First-principles data

| formula | space group | case | method | result | expt. |
|---|---|---|---|---|---|
| NaIn2Sn3 | P-3m1 | - | Meep, on r2SCAN+rVV10 | polarization extinction ratio (PER) of the wire grid at 193 nm 2.3 dB; WGP transmission T (λ = 193 nm) 28 % | - |
| Mg2Pt2Ga | Immm | (013) surface | r2SCAN | work function φ 3.8 eV | - |
| SrSc2O2 | I4/mmm | - | r2SCAN+rVV10 | median-to-maximum ratio of the plasma frequencies along the three principal axes 1; planar-surface αs 57 %; visible light transmittance of a film 10 nm thick 66 %; negative of the ratio of the real to the imaginary part of the permittivity at 1550 nm 1.77; reflectivity at 1550 nm 75 %; reflectivity difference ΔR between polarisations at λ = 1550 nm 31 points | - |
| CaCd4O5 | I4/m | - | r2SCAN | max. principal κL (300 K, BTE, r2SCAN) 7.62 W/(m K) | - |
| SrLaFeSnO6 | Pc | - | r2SCAN+U | shear modulus G 81 GPa; Young's modulus of elasticity 209 GPa | - |
| orthorhombic MgSiN2 | - | temperature: 300, grain: 1000 | PBEsol | largest eigenvalue of the κl tensor at room temperature (Peierls–Boltzmann equation, DFT-PBEsol) 55.09 W/(m K); directionally averaged isotopically pure lattice thermal conductivity κ_lat at room temperature from the Boltzmann transport equation with the PBEsol functional 54.84 W/(m K); 4ph share of the total scattering rate of heat-carrying phonons in a PBEsol phonon BTE calculation at room temperature 2.3 %; MFP above which phonons contribute half of κL at room temperature from the Boltzmann transport equation with PBEsol 194.8 nm; PBEsol lattice thermal conductivity κa at room temperature from the Peierls–Boltzmann equation 47.92 W/(m K); BTE-calculated LTC parallel to the b axis at room temperature using the PBEsol functional 55.09 W/(m K) | thermal conductivity 23 W/(m K) (ceramic, 300 K) |
| ZrNi4Zn | F-43m | - | r2SCAN, with independent particles | extinction coefficient k of the film at 248 nm 2.69; real part of the film's complex refractive index at 248 nm 1.87 | - |
| Th2Ta3Si4 | P2_1/c | - | r2SCAN | net spin moment 0.0 μB/atom | - |
| PbSnO3 | R-3 | - | HSE06+D3 | ΔEf -0.9 eV per atom | - |
| CsBiMo2O8 | P2/c | - | r2SCAN | volume per atom 17 A^3/atom | - |
| MgSb2O6 | P4_2/mnm | gap: G0W0 | r2SCAN with the gap of G₀W₀@r2SCAN, with independent particles | maximum principal long-wavelength index of refraction 1.90; Wemple–DiDomenico oscillator energy 11.2 eV | - |
| Ga2Sb2C4N2H16S7 | C2/c | - | HSE06 | calculated direct gap Eg^dir 3.65 eV | - |